TaRh in #123 by DFT-PBEsol -> C13 192.9 GPa, C33 427.9 GPa, C44 123.4 GPa, unscreened plasma energy averaged over polarisation directions 7.494 eV, ω$_p$ (basal plane) 7.428 eV, ħω_p,c 7.625 eV
Ni$_2$AgCuIn$_2$ in #156, (11$\bar{2}$0) in-plane biaxial strain of -3%, no out-of-plane cell relaxation by AM05 -> density of states within about 0.2 eV of the Fermi energy 0.448 states/eV per atom
Eu$_2$FeH$_6$ in #225, -1% (001) biaxial strain by LC-ωPBE -> largest single-site spin moment (m$_{max}$) 6.850 Bohr magnetons, strain energy E$_s$ 0.988 meV/atom, avg. in-plane stress (+ = tension) -1.300 GPa
arsenopyrite-type FeAsTe by DFT-HSE06 -> As–neighbour distance averaged over the 3 closest atoms 2.328 Å
ZrTiSi$_2$ in #26 by DFT-PBEsol -> V/N 16.0 Å³ per atom
InAl$_2$AsP$_2$ in #156 by DFT-HSE06 -> calculated E$_g$ (direct) 2.485 eV, directional harmonic mean hole mass ⟨1/m$_h$*⟩⁻¹ 0.274 m₀, arithmetic mean of the Voigt and Reuss shear moduli 42.42 GPa, Young's modulus E in the Hill approximation 107.7 GPa, C11 142.0 GPa, C12 49.62 GPa
Ag$_2$Pt$_3$Zn in #123 by DFT-HSE06 -> density of states within about 0.2 eV of the Fermi energy 0.275 states/eV per atom, arithmetic mean of the Voigt and Reuss shear moduli 46.88 GPa, Young's modulus E in the Hill approximation 128.5 GPa, C11 275.4 GPa, C12 94.40 GPa, C13 141.8 GPa
cubic spinel germanium(IV) nitride, uniaxial [111] strain of -1.5% by PET-OMat-S (machine-learned potential) -> V/N 10.1 Å³ per atom
Zr$_2$MoAu in #225 by DFT-HSE06 -> density of states within about 0.2 eV of the Fermi energy 0.692 states/eV per atom, average electron speed at the Fermi level 4.382 10⁵ m/s, arithmetic mean of the Voigt and Reuss shear moduli 55.00 GPa, Young's modulus E in the Hill approximation 147.9 GPa, C11 219.1 GPa, C12 127.9 GPa
Ba2Cd3Ge in R-3m by DFT-r2SCAN -> wavenumber of the lowest-lying optical phonon at the Brillouin zone centre (negative if imaginary) 39.92 cm-1
B7P4Sb3 in R3m by PET-OMAD-S (machine-learned potential) -> E$_{form}$ 0.04 eV per atom
SbAlSe$_3$ in #160 by rVV10 -> directional harmonic mean hole mass ⟨1/m$_h$*⟩⁻¹ 0.293 m₀, arithmetic mean of the Voigt and Reuss shear moduli 12.90 GPa, Young's modulus E in the Hill approximation 34.84 GPa, C11 74.41 GPa, C12 46.83 GPa